Simulation summary

Q: What does non-spin-polarized r²SCAN+rVV10//rev-vdW-DF2 in VASP give for the PH3* → PH2* + H* step on a Mo5Si3(110) slab (remark: the same calculation in rev-vdW-DF2 missed its lab check; these minima needn't be the lowest)?
A: The ETS − E_min, with min the local minimum just before the transition state is 0.037 eV and the Ea,rev from the local minimum directly following the TS is 0.231 eV.